Calculated properties

Calculations on a (101̄0) slab of Al₃Nb₂Pt [P6₃/mmc] (film thickness 4.5 Å) with r2SCAN+SOC yield an E_vac − EF of 4.18 eV.

With DFT (LDA), we obtain for a Ru substitutional on Fe in Fe₃Mg₂P [R3̄m] (sublattice concentration 1/12) (remark: not the ground state) a D(E) averaged from about 0.4 eV below to about 0.4 eV above EF of 0.836 states/eV per atom, a spin polarization P close to the Fermi level of -37.71 %, a total spin magnetic moment of the cell of 18.82 Bohr magnetons and a maximum atom-resolved spin moment of 1.806 Bohr magnetons.

Calculations on Nb₁₀O₃Se [Amm2] with r2SCAN+rVV10 (remark: doubtful: it includes the strain energy of another functional's geometry) yield an E_mix (ref. Nb₅O₂ and Nb₅Se₂, both I4/mmm) of 57.15 meV per atom.

Calculations on an Ir substitutional on Cu in CZTSe [I4̄2m] (sublattice concentration 1/8) with PET-OMat-S (machine-learned potential) yield an energy of substitution of 2.12 eV.

With PBEsol+DMFT, we obtain for Ta3W2Mo2 [Fmmm] a maximum dynamically screened moment of a d shell in the paramagnetic state of 0.082 Bohr magnetons, a largest instantaneous d-shell magnetic moment of 1.735 Bohr magnetons and a QP mass enhancement of 1.023.

Calculations on neutral Ca on the Sr site in Ca₂Ga₂Sr [P4/mbm] (30-atom supercell, referenced to the pure elements) with DFT-HSE06 (remark: doubtful: it includes the strain energy of another functional's geometry) yield a formation energy of -0.24 eV.

With PET-OMat-S (machine-learned potential), we obtain for Ag₄Cu₃Ni₂ [C2/m] a volume of 14.2 Å³ per atom.

Calculations on the (010) surface of AgInZrTe3 [P21/m] (6.1 Å film) with DFT-r2SCAN yield an E_vac − EF of 4.88 eV.